| formula | case | method | remark | bond dissociation energy at 0 K [eV] |
|---|---|---|---|---|
| gas-phase dissociation IrCp(SMe2) → IrCp + Me2S | - | r2SCAN-D4//ωB97X-D3(BJ) | not checked against measurements; a ground state's spin is unsure | 2.28 |
| gas-phase dissociation Si(NMe2)2(OiPr) → Si(NMe2)2 + OiPr | - | B2GP-PLYP-D3(BJ)//ωB97X-D3(BJ) | not checked against measurements | 3.04 |
| the gas-phase dissociation ZnMeF → ZnMe + F | - | B2GP-PLYP-D3(BJ)//ωB97X-D3(BJ) | not checked against measurements | 5.49 |
| gas-phase dissociation SiF(OMe)3 → Si(OMe)3 + F | - | ωB97M-V//ωB97X-D3(BJ) | not checked against measurements | 7.10 |
| the gas-phase dissociation GeH2I2 → GeHI2 + H | - | r2SCAN-D4//ωB97X-D3(BJ) | not checked against measurements | 3.06 |
| gas-phase dissociation InH2(OMe) → InH(OMe) + H | - | CCSD(T)//ωB97X-D3(BJ) | not checked against measurements | 2.96 |
| gas-phase dissociation LaCl2(SMe) → LaCl(SMe) + Cl | - | B2GP-PLYP-D3(BJ)//ωB97X-D3(BJ) | not checked against measurements | 5.27 |
| the gas-phase dissociation F2 → F + F | parent molecule: fluorine | ωB97M-V//ωB97X-D3(BJ) | not checked against measurements | 1.54 |